First-principles data

Task: estimate the transition-state theory on HSE06-D3(BJ)//r2SCAN+rVV10 result for the reaction O-H* + Hf(MeCp)2Me(OMe) → O-Hf(MeCp)2Me* + MeOH (Hf(MeCp)2Me(OMe) = methoxo(methyl)bis(methylcyclopentadienyl)hafnium) on hydroxylated α-cristobalite SiO2(101) (4.9 single silanols/nm²) (1.63 nm² cell, gas at 10 Pa) (remark: r2SCAN+rVV10 missed its lab check on sticking probabilities).
Answer: base-10 logarithm of the per-site net rate in s⁻¹ at 150 °C, assuming no competing reactions 4.0, base-10 logarithm of the per-site net rate in s⁻¹ at 250 °C, assuming no competing reactions 2.9, base-10 logarithm of the per-site net rate in s⁻¹ at 350 °C, assuming no competing reactions 1.7 and base-10 logarithm of the per-site net rate in s⁻¹ at 450 °C, assuming no competing reactions 0.8

Q: What does r2SCAN+rVV10 give for the reaction Ru(EtCp)2 → C14H17Ru* + H* (by C-H scission; Ru(EtCp)2 = bis(ethylcyclopentadienyl)ruthenium) at a full inhibitor layer of 1-hexene (bound by BuCHCH2 → C6H11* + ½ H2; 4.4 per nm²), less one molecule per cell, on clean (0001) facet of Ru (1.57 nm² cell) (remark: an unconfirmed saddle)?
A: The d(C–H) of the reacting pair at the TS is 1.58 Å, the d(H–Ru) of the reacting pair at the TS is 1.70 Å and the d(C–Ru) of the reacting pair at the TS is 2.30 Å.

Task: estimate the HSE06-D3(BJ)//r2SCAN+rVV10 result for the reaction N-H* + RuCp2 → N-Ru(C5H5)* + CpH (RuCp2 = bis(cyclopentadienyl)ruthenium) on β-phase Si3N4 (0001) facet with areal densities [Si-H] = 6.0 nm⁻² and [NH] = 6.0 nm⁻² (1.50 nm² cell) (remark: r2SCAN+rVV10 missed its lab check on barriers).
Answer: activation barrier from the adsorbed state 3.23 eV and transition-state energy relative to the separated reactants 2.46 eV

Q: What does optB88-vdW//r2SCAN+rVV10 give for the reaction C6H15Si* + H2O → C6H16OSi + H* at a full inhibitor layer of butyl(dimethylamino)dimethylsilane (bound by SiMe2(nBu)(NMe2) + H* → SiC6H15* + C2H7N; 2.5 per nm²) on amorphous HfO2 with 6.7 OH per nm² (1.19 nm² cell) (remark: r2SCAN+rVV10 missed its lab check on layers' densities and losses; one patch of a glass that a learned potential made; the saddle may be that of another motion)?
A: The activation barrier from the adsorbed state is 1.18 eV and the transition-state energy relative to the separated reactants is 0.20 eV.

Task: estimate the transition-state theory on rev-vdW-DF2//r2SCAN+rVV10 result for MoCl5 adsorbed on a full inhibitor layer of butanethiol (bound by BuSH → C4H9S* + ½ H2; 5.6 per nm²), less one molecule per cell, on clean (110) facet of Cu (1.08 nm² cell) (remark: not checked against measurements; it binds more strongly between the inhibitors; the adsorbed precursor is ionized, so this holds only at about one per cell; with estimated vibrations).
Answer: molecular desorption activation energy from the local Arrhenius slope at 400 °C 1.06 eV, log10(k_des/s⁻¹) for molecular desorption at 250 °C 6.6, log10(k_des/s⁻¹) for molecular desorption at 400 °C 8.9 and log10(k_des/s⁻¹) for molecular desorption at 550 °C 10.3

Q: What does transition-state theory on r2SCAN+rVV10 give for MoCl5 adsorbed on a full inhibitor layer of 3-hexyne (bound by hexyne + H* → C6H11*; 2.8 per nm²) on OH-covered wurtzite CoO(0001) (5.7 bridging OH/nm²) as a model for the native oxide on Co (1.40 nm² cell) (remark: not checked against measurements; the adsorbed precursor is ionized, so this holds only at about one per cell; with estimated vibrations)?
A: The molecular desorption activation energy from the local Arrhenius slope at 400 °C is 0.99 eV, the log10 of the desorption prefactor of the molecularly adsorbed species in s⁻¹ at 400 °C is 16.5, the log10(k_des/s⁻¹) for molecular desorption at 250 °C is 6.9, the log10(k_des/s⁻¹) for molecular desorption at 400 °C is 9.1 and the log10(k_des/s⁻¹) for molecular desorption at 550 °C is 10.4.

Task: estimate the optB88-vdW//r2SCAN+rVV10 result for HfCl4 adsorbed on a full inhibitor layer of CF3C2H4SH (bound by CF3C2H4SH → C3H4SF3* + ½ H2; 6.1 per nm²) on clean (110) facet of W (1.48 nm² cell) (remark: not checked against measurements).
Answer: ΔE_ads for the molecularly adsorbed state (negative = stable) -0.44 eV

Q: What does RPBE//r2SCAN+rVV10 give for the reaction C6H5S* + H2 → PhSH + H* at a full inhibitor layer of benzenethiol (bound by PhSH → C6H5S* + ½ H2; 2.0 per nm²) on clean (110) facet of Mo (1.54 nm² cell) (remark: r2SCAN+rVV10 missed its lab check on layers' densities and losses)?
A: The reaction energy between isolated reactants and isolated products is 1.78 eV.

Task: estimate the transition-state theory on HSE06-D3(BJ)//r2SCAN+rVV10 result for the reaction O-H* + WCl5 → O-WCl4* + HCl at a full inhibitor layer of acetylacetone (enol) (bound by Hacac + OH* → C5H7O2* + H2O; 3.6 per nm²), less one molecule per cell, on amorphous Al2O3 with 7.2 OH per nm² (1.11 nm² cell, gas at 10 Pa) (remark: not checked against measurements; a product has no bond to the surface, and might desorb; a surface atom is drawn up, over an unknown barrier; from a constrained structure, not a true saddle; one patch of a glass that a learned potential made; the slab has a lower form; the top may be a constrained point on the way into the layer; with estimated vibrations).
Answer: base-10 logarithm of the per-site net rate in s⁻¹ at 250 °C, assuming no competing reactions 4.1, base-10 logarithm of the per-site net rate in s⁻¹ at 400 °C, assuming no competing reactions 3.8 and base-10 logarithm of the per-site net rate in s⁻¹ at 550 °C, assuming no competing reactions 3.3

Task: estimate the r2SCAN+rVV10 result for the reaction MoO2(acac)2 → C10H13MoO6* + H* (by C-H scission, on the surface's metal atoms; MoO2(acac)2 = bis(acetylacetonato)dioxomolybdenum) at a full inhibitor layer of aniline (bound by aniline → C6H6N* + ½ H2; 4.5 per nm²), less one molecule per cell, on bare TiN(100) (1.78 nm² cell) (remark: not checked against measurements; from a constrained structure, not a true saddle; other bonds change too).
Answer: transition-state energy relative to the separated reactants 0.17 eV and increase in TS energy caused by the inhibitor, relative to the uninhibited surface, each at its best site 4.49 eV

Q: What does transition-state theory on r2SCAN+rVV10 give for the reaction O-H* + MoCl5 → O-MoCl4* + HCl at a full inhibitor layer of ethanol (bound by EtOH + OH* → C2H5O* + H2O; 3.4 per nm²) on native oxide of tungsten, modeled as amorphous WO3 with 4.1 OH per nm² (1.46 nm² cell, gas at 10 Pa) (remark: not checked against measurements; a surface atom is drawn up, over an unknown barrier; from a constrained structure, not a true saddle; one patch of a glass that a learned potential made; the products lie above the transition state; with estimated vibrations)?
A: The base-10 logarithm of the per-site net rate in s⁻¹ at 250 °C, assuming no competing reactions is 2.1, the base-10 logarithm of the per-site net rate in s⁻¹ at 400 °C, assuming no competing reactions is 2.0 and the base-10 logarithm of the per-site net rate in s⁻¹ at 550 °C, assuming no competing reactions is 1.9.

Q: What does r2SCAN+rVV10 give for the reaction SiMe3(NMe2) → C5H14NSi* + H* (by C-H scission, on the surface's metal atoms; SiMe3(NMe2) = (dimethylamino)trimethylsilane) on bare cubic TaN(100), distorted (1.54 nm² cell) (remark: this method missed its lab check on barriers; a structure isn't fully relaxed; the ideal slab's distortion is peculiar to this cell)?
A: The activation barrier from the adsorbed state is 0.72 eV and the transition-state energy relative to the separated reactants is -0.72 eV.

Task: estimate the ωB97M-V//r2SCAN+rVV10 result for the reaction Ru(acac)2(CO)2 → Ru(acac)2(CO)* + CO (Ru(acac)2(CO)2 = bis(acetylacetonato)dicarbonylruthenium) on m-ZrO2(-111) hydroxylated with 4.5 bridging OH nm⁻² (1.33 nm² cell) (remark: r2SCAN+rVV10 missed its lab check on barriers).
Answer: transition-state energy relative to the separated reactants 0.25 eV

Task: estimate the transition-state theory on rev-vdW-DF2//r2SCAN+rVV10 result for the reaction C3H9OSi* + H* → C3H10OSi at a full inhibitor layer of (dimethylamino)trimethylsilane (bound by SiMe3(NMe2) + H* → SiC3H9* + C2H7N; 2.3 per nm²) on hydroxylated rutile SnO2(110), with 4.7 terminal OH and 4.7 bridging OH per nm² (1.29 nm² cell) (remark: r2SCAN+rVV10 missed its lab check on layers' densities and losses; no saddle was found; sensitive to the slab's thickness).
Answer: base-10 logarithm of the per-site net rate in s⁻¹ at 150 °C, assuming no competing reactions -6.3, base-10 logarithm of the per-site net rate in s⁻¹ at 250 °C, assuming no competing reactions -1.5, base-10 logarithm of the per-site net rate in s⁻¹ at 350 °C, assuming no competing reactions 1.8 and base-10 logarithm of the per-site net rate in s⁻¹ at 450 °C, assuming no competing reactions 4.1

Task: estimate the transition-state theory on optB88-vdW//r2SCAN+rVV10 result for the reaction HfCl4 → HfCl3* + Cl* on pristine RuO2(110) (1.18 nm² cell, gas at 10 Pa) (remark: r2SCAN+rVV10 missed its lab check on sticking probabilities; its electronic state is in doubt; r2SCAN+rVV10's magnetism here may be an artefact).
Answer: Arrhenius activation energy of the reaction from the adsorbed state at 250 °C 0.08 eV, lg(k/s⁻¹) for the reaction starting from the adsorbed state, 250 °C 11.9, log10 of the reverse rate constant in s⁻¹ at 250 °C 3.4 and log10 of the reactive uptake coefficient at 250 °C 0.0